Computed values

* H-covered AlN(000-1), reaction SiH4(g) + H* → SiH3* + H2(g) (exchange with a surface group; the molecule's H atom bonds to the surface group's H atom, and the rest of the molecule stays on the surface) at a surface N atom, H on three top atoms in four, 1.00 nm² cell: r2SCAN+rVV10 (remark: not checked against measurements) activation energy from the adsorbed state 0.71 eV, saddle-point energy relative to the separated reactants 0.35 eV, E_b,rev referenced to the adsorbed products 0.75 eV, effective energy barrier including the desorption step (largest climb from any state to any later state) 0.71 eV
* amorphous WO3 with 4.1 OH per nm² (a model of tungsten's native oxide), reaction O-H* + MoO2Cl2 → O-MoOCl2(OH)*, 1.46 nm² cell: rev-vdW-DF2//r2SCAN+rVV10 (remark: r2SCAN+rVV10 missed its lab check on barriers; one patch of a glass that a learned potential made) activation barrier from the adsorbed state 0.21 eV, E_TS − E(separated reactants) -0.33 eV
* α-AlF3(01-12) with a single AlF3 ad-unit, ligand transfer F* + SiCl3(CH3) → Cl* + SiFCl2(CH3), which hands Cl to the added Al atom (originally bonded to 5 F), 1.92 nm² cell: rev-vdW-DF2//r2SCAN+rVV10 (remark: r2SCAN+rVV10 missed its lab check on barriers; a lower path may exist; the barrier may be largely the molecule's release from another site) activation energy from the adsorbed state 1.49 eV, transition-state energy vs. reactants at infinite separation 0.84 eV, reverse barrier height referenced to the adsorbed products 1.92 eV, overall activation barrier including product desorption (maximum energy increase from any state to a subsequent one) 1.49 eV
* hydrogen-terminated silicon (111) with one Si-H bond per top-layer atom, etch step (*Si)GeH2(OH) + H2O(g) → *SiH + GeH2(OH)2(g) (H2O breaking the last Ge-Si back bond), 1.15 nm² cell: HSE06-D3(BJ)//r2SCAN+rVV10 with a ωB97M-V cluster correction (remark: r2SCAN+rVV10 missed its lab check on barriers; the reference surface relaxed to a lower form) activation energy from the adsorbed state 1.87 eV, relative TS energy (separated reactants = 0) 1.53 eV, reverse activation barrier with respect to the adsorbed final state 1.60 eV